Q: What does r2SCAN give for GaMnCs2H6 (P-3m1)?
A: The volume is 15.7 Å³/atom.

Task: estimate the r2SCAN+U result for ReFeF7 (Cm).
Answer: volume 13.8 Å³/atom

Task: estimate the r2SCAN result for LaCu4Si2 (Cmmm).
Answer: volume 15.5 Å³/atom

Task: estimate the HSE06 result for Cs2Cu4ClF11 (C2).
Answer: volume 16.2 Å³/atom

Task: estimate the r2SCAN result for TcO(SeO3)·H2O (P21).
Answer: volume 11.6 Å³/atom

Q: What does r2SCAN give for Pa4Sb3 (I-43d)?
A: The volume is 28.3 Å³/atom.

Task: estimate the r2SCAN+U+rVV10 result for FeMn2Cl6 (Pbcn).
Answer: volume 21.4 Å³/atom

Q: What does r2SCAN give for KCaSb (Pnma) (no spin)?
A: The volume is 36.1 Å³/atom.

Q: What does r2SCAN give for VNiO3 (C2/m)?
A: The volume is 9.9 Å³/atom.

Task: estimate the r2SCAN result for Cd2BaSb2 (P-3m1).
Answer: volume 32.8 Å³/atom

Task: estimate the r2SCAN+rVV10 result for Tl2Hg3Ge2Te8 (P222).
Answer: volume 33.4 Å³/atom

Q: What does r2SCAN give for EuLiAs (P-6m2)?
A: The volume is 22.5 Å³/atom.